Calculated properties

ordered Al₀.₇₅In₀.₂₅P₀.₂₅As₀.₂₅Sb₀.₅ [#8] by r2SCAN → direction-averaged hole mass m_h (harmonic mean) 0.202 m_0, highest zone-center phonon frequency of the computed cell 357.9 cm-1, mixing energy relative to In₄PAsSb₂ and Al₄PAsSb₂ in the Cm structure 30.15 meV/atom
GaAl₃N₃P [#38] by mBJ → direction-averaged hole mass m_h (harmonic mean) 0.385 m_0
Na2SrGeBr6 [R3] by MVS (remark: doubtful) → direction-averaged hole mass m_h (harmonic mean) 3.288 m_0
MgCu2SiS2Se2 [Fmm2] by PBEsol → direction-averaged hole mass m_h (harmonic mean) 0.463 m_0, Voigt–Reuss–Hill shear modulus 26.93 GPa, aggregate Young's modulus Y (VRH) 72.15 GPa, polycrystalline Poisson's ratio ν (Hill average) 0.340, v_L (polycrystal) 5.135 km s⁻¹